Calculations on p-type conduction in Cu2CdSiTeSe3 [No. 8] with r2SCAN + spin-orbit coupling (remark: The undoped crystal's own electrons and holes change the coefficient by 10 μV/K or more up to 10¹⁸ per cm³ at 600 K and up to 10¹⁹ at 900 K, and the second set's often at heavier doping and lower temperature too. Those values, of which some even have their sign reversed, hang on the gap, and on giving electrons and holes the same relaxation time. r2SCAN usually makes a gap too narrow. HSE06 gives these bands a gap of 1.28 eV) yield a S at carrier concentration 1e+18 cm⁻³ and T = 900 K of -20 uV/K, a S at carrier concentration 1e+19 cm⁻³ and T = 900 K of 499 uV/K, a S at carrier concentration 1e+20 cm⁻³ and T = 900 K of 340 uV/K and a S at carrier concentration 1e+21 cm⁻³ and T = 900 K of 170 uV/K.
Calculations on p-type conduction in strontium orthosilicate [No. 70] with HSE06 + spin-orbit coupling yield a S at carrier concentration 1e+18 cm⁻³ and T = 900 K of 807 uV/K, a S at carrier concentration 1e+19 cm⁻³ and T = 900 K of 609 uV/K, a S at carrier concentration 1e+20 cm⁻³ and T = 900 K of 410 uV/K and a S at carrier concentration 1e+21 cm⁻³ and T = 900 K of 213 uV/K.
Calculations on CB electrons in Aurivillius-phase barium bismuth tantalate [No. 139] with HSE06 + spin-orbit coupling yield a S at carrier concentration 1e+18 cm⁻³ and T = 900 K of -667 uV/K, a S at carrier concentration 1e+19 cm⁻³ and T = 900 K of -469 uV/K, a S at carrier concentration 1e+20 cm⁻³ and T = 900 K of -272 uV/K and a S at carrier concentration 1e+21 cm⁻³ and T = 900 K of -87 uV/K.
Calculations on CB electrons in BiAsSe3 [No. 11] with HSE06 + spin-orbit coupling yield a S at carrier concentration 1e+18 cm⁻³ and T = 900 K of -185 uV/K, a S at carrier concentration 1e+19 cm⁻³ and T = 900 K of -367 uV/K, a S at carrier concentration 1e+20 cm⁻³ and T = 900 K of -220 uV/K and a S at carrier concentration 1e+21 cm⁻³ and T = 900 K of -100 uV/K.
Calculations on p-type conduction in ordered Ba0.5Sr0.5AgAs [No. 164] with r2SCAN + spin-orbit coupling (remark: The undoped crystal's own electrons and holes change the coefficient by 10 μV/K or more up to 10¹⁸ per cm³ at 600 K and up to 10¹⁹ at 900 K, and the second set's often at heavier doping and lower temperature too. Those values hang on the gap, and on giving electrons and holes the same relaxation time. r2SCAN usually makes a gap too narrow. HSE06 gives these bands a gap of 0.52 eV) yield a S at carrier concentration 1e+18 cm⁻³ and T = 900 K of 99 uV/K, a S at carrier concentration 1e+19 cm⁻³ and T = 900 K of 208 uV/K and a S at carrier concentration 1e+20 cm⁻³ and T = 900 K of 148 uV/K.
Calculations on holes in Ba2Zn2ClF7 [P21/m] with r2SCAN + spin-orbit coupling yield a S at carrier concentration 1e+18 cm⁻³ and T = 900 K of 839 uV/K, a S at carrier concentration 1e+19 cm⁻³ and T = 900 K of 641 uV/K, a S at carrier concentration 1e+20 cm⁻³ and T = 900 K of 442 uV/K and a S at carrier concentration 1e+21 cm⁻³ and T = 900 K of 243 uV/K.
Calculations on p-type conduction in CaBiO(CO3)F [No. 54] with HSE06 + spin-orbit coupling (remark: The holes are so heavy that they may hop rather than move in bands, which the calculation assumes) yield a S at carrier concentration 1e+18 cm⁻³ and T = 900 K of 845 uV/K, a S at carrier concentration 1e+19 cm⁻³ and T = 900 K of 647 uV/K, a S at carrier concentration 1e+20 cm⁻³ and T = 900 K of 448 uV/K and a S at carrier concentration 1e+21 cm⁻³ and T = 900 K of 247 uV/K.
With r2SCAN + spin-orbit coupling, we obtain for CB electrons in thorium triselenide [No. 11] a S at carrier concentration 1e+18 cm⁻³ and T = 900 K of -699 uV/K, a S at carrier concentration 1e+19 cm⁻³ and T = 900 K of -502 uV/K, a S at carrier concentration 1e+20 cm⁻³ and T = 900 K of -305 uV/K and a S at carrier concentration 1e+21 cm⁻³ and T = 900 K of -127 uV/K.